Computed values

We ran DFT-r2SCAN on a (10-10) film of RuZn2Si (about 10 Å thick (on the ordered crystal's own axes), with Co for the outermost Ru) (remark: doubtful) and found that its electronic DOS in a window of about ±0.2 eV centered on the Fermi energy is 0.396 states/eV per atom. When Ga6P5As (space group C2) is calculated with DSH, the computed energy band gap is 2.24 eV. When a (001) thin film of ScPdIn2 (thickness ≈ 11 Å, indices referred to the ordered cell, Sn substituted for the outermost In) is calculated with DFT-PBEsol, the E_vac − EF is 4.41 eV. When FeZn2Al4Ga2 (space group Amm2) is calculated with PET-OMat-S (machine-learned potential), the θD^el is 271.5 K. We ran HISS on the (11-20) Pb2STe surface (space group R3m) (film thickness 12.8 Å) and found that its computed energy band gap is 1.76 eV. When ScPdNiGa (space group F-43m) is calculated with DFT-HSE06, the electronic DOS in a window of about ±0.4 eV centered on the Fermi energy is 0.428 states/eV per atom. We ran DFT-r2SCAN on the (100) YbFe4Ge2 surface (space group P4_2/mnm) (film thickness 3.5 Å) (remark: 4f moments left out) and found that its electronic DOS in a window of about ±0.2 eV centered on the Fermi energy is 0.523 states/eV per atom, its near-EF spin polarization is -13.68 % and its maximum atom-resolved spin moment is 2.822 Bohr magnetons. When V substituting for Ti (site 3 of 3) in TiWCN (space group P3) (1 in 9) is calculated with DFT-HSE06, the electronic DOS in a window of about ±0.4 eV centered on the Fermi energy is 0.260 states/eV per atom. We ran DFT-PBEsol on a (100) thin film of BaPtGa3 (thickness ≈ 11 Å, Al substituted for the outermost Ga) and found that its electronic DOS in a window of about ±0.2 eV centered on the Fermi energy is 0.641 states/eV per atom. When Os substituting for Fe in FeAl3 (space group P42/mnm) (1 in 8) is calculated with MS2, the energy of substitution is -0.26 eV. When Ga3Al2NP4 (space group Cm) is calculated with SevenNet-0 (machine-learned potential), the G_VRH is 31.77 GPa, the Young's modulus E in the Hill approximation is 83.79 GPa, the polycrystalline Poisson's ratio ν (Hill average) is 0.319, the estimated Vickers hardness (empirical correlation) is 4.797 GPa, the polycrystalline longitudinal elastic wave velocity vl is 5.825 km/s and the transverse sound velocity vt of the polycrystalline aggregate is 3.004 km/s. We ran rev-vdW-DF2 on Lu5Ga3O (space group Fmmm) and found that its electronic DOS in a window of about ±0.4 eV centered on the Fermi energy is 0.524 states/eV per atom. When Zn4Te3S (space group P-43m) is calculated with r²SCAN+rVV10, the enthalpy of formation is -0.61 eV atom⁻¹. When the point defect Sn_Ge (site 1 of 2) in hexagonal GeSe (1-in-16 replacement) is calculated with MACE-MPA-0 (machine-learned potential) (remark: doubtful: it includes the strain energy of another functional's geometry), the energy of substitution is -0.12 eV. When BaPbAl4S8 (space group P422) is calculated with mBEEF (remark: doubtful: it includes the strain energy of another functional's geometry), the E_mix (ref. BaAl2S4 and PbAl2S4, both P4/nbm) is 5.518 meV/atom. When Sr2CaMgCu4P4 (space group C2/m) is calculated with DFT-r2SCAN, the mean separation ⟨d⟩ between calcium and its 12 closest neighbors is 2.963 Å and the mean separation ⟨d⟩ between magnesium and its 12 closest neighbors is 2.932 Å. We ran DFT-PBEsol on Hf2TiN (space group Immm) and found that its electronic DOS in a window of about ±0.2 eV centered on the Fermi energy is 0.610 states/eV per atom and its ⟨vF⟩ is 3.313 10⁵ m/s. We ran DFT-r2SCAN on Ge substituting for Si (site 4 of 4) in PtSi4P4 (space group P1) (1 in 16) and found that its a-axis length is 5.113 Å, its lattice parameter b is 5.942 Å, its c-axis length is 6.166 Å, its doped-site bond distance d_avg, averaged over the 4 nearest neighbours is 2.373 Å and its ΔV_atom/V_atom is 0.581 %. We ran N12 on the point defect V_Ni^{×} in Y2PtNiC (space group P4/mmm) (30 atoms per supercell, pure elements as reference) and found that its E_f is 3.17 eV. We ran DFT-r2SCAN on ScIn2AlN4 (space group I-4) and found that its enthalpy of formation is -0.88 eV atom⁻¹. When Cu8GaSi2 (space group Immm) is calculated with DFT-HSE06, the enthalpy of formation is -0.06 eV atom⁻¹. We ran DFT-HSE06 on the (110) surface of Fe2CoAl (space group F-43m) (4.0 Å film) (remark: doubtful: the run may have ended in a false, metastable or unconverged electronic or spin state) and found that its net magnetic moment μ is 1.79 μB/atom. We ran DFT-PBEsol on the point defect V_Ag^{×} in Au2Ag (space group I4_1/amd) (24-atom supercell) and found that its electronic DOS in a window of about ±0.4 eV centered on the Fermi energy is 0.317 states/eV per atom. We ran AM05 on the point defect Ta_Zr (next to 12 Co, 1 Nb and 3 Zr) in Zr3NbCo8 (space group R3m) (16.7% Ta-doped) and found that its electronic DOS in a window of about ±0.4 eV centered on the Fermi energy is 1.357 states/eV per atom. When Mg2ZnHgSe2Te2 (space group Amm2) is calculated with DFT (LDA), the hole conductivity effective mass (directional harmonic mean) is 0.212 m_0. We ran DFT-PBEsol on Mg substituting for Ga in Mo2GaC MAX phase (space group P63/mmc) (1 in 8) and found that its energy of substitution is 0.52 eV. When the point defect Pb_Ga in LaZrNi4Ga2 (space group P-6m2) (1-in-8 replacement) is calculated with DFT-r2SCAN, the energy of substitution is 1.30 eV. When the point defect Hg_i^{×} in Hg4S3Se (space group P3m1) (48-atom supercell) is calculated with DFT (LDA), the computed HOMO-LUMO gap is 0.000 eV. When CaZrO3 (space group R-3) is calculated with DFT-r2SCAN, the computed energy band gap is 5.39 eV. When Co2Pt2Ni3 (space group Cm) is calculated with BEEF-vdW, the computed energy band gap is 0.00 eV. When the point defect As_Te in Ga2Se2Te (space group I4_1md) (1-in-6 replacement) is calculated with r²SCAN+D4, the energy of substitution is 1.32 eV. We ran HISS on TiNb2C (space group P6_3/mmc) and found that its electronic DOS in a window of about ±0.2 eV centered on the Fermi energy is 0.784 states/eV per atom.